formula & symmetry & functional & result \\
\hline
La2Ni3Zn5 & P-4m2 & DFT (r2SCAN) & electrons per atom (filled shells, Zn 3d) 10; band centre from the Fermi level (filled shells, Zn 3d) -7.40 eV \\
HSeF & P1 & r²SCAN+rVV10 & electrons per atom (filled shells, H 1s) 0.3; band centre from the Fermi level (filled shells, H 1s) -10.29 eV; electrons per atom (filled shells, Se 4p) 3.8; band centre from the Fermi level (filled shells, Se 4p) -3.44 eV; electrons per atom (filled shells, F 2p) 5.6; band centre from the Fermi level (filled shells, F 2p) -6.80 eV \\
LiMgAlF6 & P321 & DFT (r2SCAN) & electrons per atom (filled shells, Al 3p) 0.5; band centre from the valence band top (filled shells, Al 3p) -2.93 eV; electrons per atom (filled shells, F 2p) 5.8; band centre from the valence band top (filled shells, F 2p) -1.58 eV \\
Ba$_2$La$_3$Cr$_3$Ti$_2$O$_{15}$ & Cmmm & r²SCAN+U & electrons per atom (filled shells, Cr 3d) 4.1; band centre from the valence band top (filled shells, Cr 3d) -2.43 eV; electrons per atom (filled shells, Ti 3d) 1.9; band centre from the valence band top (filled shells, Ti 3d) -4.27 eV; electrons per atom (filled shells, O 2p) 5.0; band centre from the valence band top (filled shells, O 2p) -3.27 eV \\
Rb$_2$SeO$_3$ & P321 & DFT (r2SCAN) & electrons per atom (filled shells, Rb 4p) 6.0; band centre from the valence band top (filled shells, Rb 4p) -9.31 eV; electrons per atom (filled shells, Se 4p) 2.2; band centre from the valence band top (filled shells, Se 4p) -4.36 eV; electrons per atom (filled shells, O 2p) 5.0; band centre from the valence band top (filled shells, O 2p) -1.94 eV \\
Sr$_2$NiFeO$_6$ & Fm$\bar{3}$m & r²SCAN+U & electrons per atom (filled shells, Ni 3d) 8.0; band centre from the Fermi level (filled shells, Ni 3d) -3.58 eV; electrons per atom (filled shells, Fe 3d) 5.6; band centre from the Fermi level (filled shells, Fe 3d) -5.66 eV; electrons per atom (filled shells, O 2p) 5.1; band centre from the Fermi level (filled shells, O 2p) -2.26 eV \\
Zr$_6$AuIn & Pm$\bar{3}$ & DFT (r2SCAN) & electrons per atom (filled shells, Zr 4d) 3.1; band centre from the Fermi level (filled shells, Zr 4d) -1.24 eV; electrons per atom (filled shells, Au 5d) 9.4; band centre from the Fermi level (filled shells, Au 5d) -4.94 eV; electrons per atom (filled shells, In 5s) 1.1; band centre from the Fermi level (filled shells, In 5s) -6.24 eV \\
Na3Ac2NpTe6 & C2/m & r²SCAN+rVV10 & electrons per atom (filled shells, Ac 6d) 1.9; electrons per atom (filled shells, Ac 5f) 0.4; band centre from the valence band top (filled shells, Ac 5f) -2.45 eV; electrons per atom (filled shells, Np 6d) 1.9; electrons per atom (filled shells, Np 5f) 4.2; band centre from the valence band top (filled shells, Np 5f) -0.41 eV \\
double perovskite Ba2CoMoO6 & - & r²SCAN+U & electrons per atom (filled shells, Ba 5p) 5.9; band centre from the valence band top (filled shells, Ba 5p) -10.74 eV; electrons per atom (filled shells, Co 3d) 7.2; band centre from the valence band top (filled shells, Co 3d) -2.64 eV; electrons per atom (filled shells, Mo 4d) 3.4; band centre from the valence band top (filled shells, Mo 4d) -4.44 eV \\
Rb$_3$In$_3$SnO$_8$ & R$\bar{3}$m & DFT (r2SCAN) & electrons per atom (filled shells, Sn 5s) 0.7; band centre from the valence band top (filled shells, Sn 5s) -5.49 eV; electrons per atom (filled shells, Sn 5p) 0.9; band centre from the valence band top (filled shells, Sn 5p) -2.90 eV; electrons per atom (filled shells, O 2p) 5.0; band centre from the valence band top (filled shells, O 2p) -1.49 eV \\
CuV$_2$Se$_2$S$_2$ & F$\bar{4}$3m & DFT (r2SCAN) & electrons per atom (filled shells, Cu 3d) 9.6; band centre from the Fermi level (filled shells, Cu 3d) -2.64 eV; electrons per atom (filled shells, V 3d) 3.7; band centre from the Fermi level (filled shells, V 3d) -2.50 eV; electrons per atom (filled shells, Se 4p) 4.6; band centre from the Fermi level (filled shells, Se 4p) -3.25 eV \\
LaZnB$_5$O$_{10}$ (lanthanum zinc pentaborate) & P2$_1$/c & DFT (r2SCAN) & electrons per atom (filled shells, La 5d) 1.1; band centre from the valence band top (filled shells, La 5d) -2.85 eV; electrons per atom (filled shells, La 4f) 0.2; band centre from the valence band top (filled shells, La 4f) -1.88 eV; electrons per atom (filled shells, Zn 3d) 10; band centre from the valence band top (filled shells, Zn 3d) -4.02 eV \\